Computed values

Compound	Space group	Functional	Remark	E_mix (ref. MgCd2HgSe4 and MgPb2HgSe4, both I-42m) [meV/atom]
HgPbCdMgSe4	I-4, #82	PET-OMat-S (machine-learned potential)	doubtful: the cell and its end members may not have kept one structure	4.737